DFT results

r²SCAN predicts that RbZr2(PO4)3 (R-3c) (at 300 K) has a frequency at 90% cumulative lattice thermal conductivity of 287 cm-1.
r2SCAN+rVV10 gives PdSO3 (P21/m) (at 600 K) a frequency at 90% cumulative lattice thermal conductivity of 180 cm-1.
r²SCAN gives bixbyite Dy₂O₃ (at a temperature of 300 K) a frequency at 50% cumulative lattice thermal conductivity of 47 cm-1 and a frequency at 90% cumulative lattice thermal conductivity of 113 cm-1.
r²SCAN predicts that yttrium gallium garnet (Ga₅Y₃O₁₂) (at a temperature of 300 K) has a frequency at 50% cumulative lattice thermal conductivity of 53 cm-1 and a frequency at 90% cumulative lattice thermal conductivity of 114 cm-1.
r²SCAN predicts that CoSb₃ skutterudite (at a temperature of 600 K) has a frequency at 50% cumulative lattice thermal conductivity of 45 cm-1 and a frequency at 90% cumulative lattice thermal conductivity of 96 cm-1.
r²SCAN gives RuLaBa₂O₆ (R3̄, rhombohedral) (at a temperature of 300 K) a frequency at 50% cumulative lattice thermal conductivity of 114 cm-1 and a frequency at 90% cumulative lattice thermal conductivity of 341 cm-1.
r²SCAN predicts that RbLi₂Ga₂B₃O₉ (P2/c, monoclinic) (at a temperature of 600 K) has a frequency at 50% cumulative lattice thermal conductivity of 68 cm-1.
r²SCAN gives SrPO₃F (P2₁/c, monoclinic) (at a temperature of 600 K) a frequency at 50% cumulative lattice thermal conductivity of 59 cm-1 and a frequency at 90% cumulative lattice thermal conductivity of 527 cm-1.
r²SCAN gives Ba₃P₄O₁₃ (P1̄, triclinic) (at a temperature of 300 K) a frequency at 90% cumulative lattice thermal conductivity of 372 cm-1.
r²SCAN predicts that pyrope (Al₂Mg₃Si₃O₁₂) (at a temperature of 300 K) has a frequency at 50% cumulative lattice thermal conductivity of 78 cm-1 and a frequency at 90% cumulative lattice thermal conductivity of 451 cm-1.